First-principles data

- LaY5Mo2O12 in P1: DFT (r2SCAN) maximum phonon frequency at Γ (simulation cell) 618.4 cm-1, largest single-site spin moment (m_max) 1.962 μ_B, alloy formation enthalpy from the R-3 parent compounds Y3MoO6 and La3MoO6 6.806 meV per atom
- intermetallic Ta2Al in Fmmm: DFT (PBEsol) λ 0.514, electron mean free path at 300 K 5.789 nm
- intermetallic Sc2Ru3Pt in R-3m: DFT (PBEsol) density of states within about 0.2 eV of the Fermi energy 0.730 states/eV per atom, shear modulus (VRH average) 79.77 GPa, E_VRH 212.1 GPa, elastic tensor component C11 320.6 GPa, elastic tensor component C12 191.7 GPa, elastic tensor component C13 124.9 GPa
- BaSrHf2O6 in Imm2: DFT (PBEsol) average electronic part of the relative permittivity 4.625, n∞ (orientational average) 2.151